Calculated properties

HSE06@PBE predicts that Li2BiNbO6 (space group R3) (+0.5% uniaxial strain along [0001]) has a calculated lowest direct band-gap energy E_dir of 3.242 eV.
PET-OMat-S (machine-learned potential) predicts that ReSO6 (space group I4/mmm) (at 7.5 GPa) has a cell volume per atom of 10.9 A^3/atom.
PBE+U predicts that V3MnP4O16 (space group No. 6) has a cell volume per atom of 12.4 A^3/atom.
PBE+D3(BJ) gives ordered Cs0.5Rb0.5F (space group No. 123) a conduction-band effective mass of 0.43 m₀.